formula & symmetry & case & theory & net moment [μB/atom] \\
\hline
Ca$_2$CuF$_8$ (100) surface & No. 12 & 8.9 Å thick & r²SCAN+SOC & 0.1 \\
CeHg$_3$ & No. 194 & - & DFT-HSE06 & 0.3 \\
Ni3Cu4 & C2/m & - & r²SCAN+rVV10 & 0.2 \\
RbRuF$_6$ & - & slab model of the (11-20) surface, ~8 Å thick, outermost F replaced by Cl & HISS & 0.4 \\
Mg$_3$Y$_3$Zn$_2$Al & - & slab model of the (10-10) surface, thickness ≈ 13 Å, indices referred to the ordered cell, Dy substituted for the outermost Y & DFT-PBEsol & 0.5 \\
rutile VO$_2$ (110) surface & - & 12.8 Å thick & DFT-PBEsol & 0.3 \\
D019 Co$_3$Pt & - & - & DFT-r2SCAN & 1.5 \\
MnNi$_4$Ge & No. 12 & - & DFT-PBEsol & 0.6 \\